Sc4Co2Au (R-3m), (0001) surface, 14.2 Å film by r2SCAN meta-GGA → work function 2.73 eV
MgNi₄P₂ (P4₂/mnm), Al-on-Mg substitution, 1/4 substitution by SevenNet-0 (machine-learned potential) → substitution energy 0.87 eV